DFT results

Task: estimate the r2SCAN on r2SCAN+rVV10 geometries result for a free-standing (010) film of 5 cation layers cut from brookite (Pbca) TiO2 (indexed on a 9.2 × 5.4 × 5.1 Å cell, bare) (remark: not checked against measurements; these methods wrongly put other TiO2 phases below rutile).
Answer: energy difference ΔE relative to the bulk tetragonal rutile (P42/mnm) phase 281.5 meV per cation and energy of the bulk counterpart above bulk rutile (P42/mnm) -28.7 meV per cation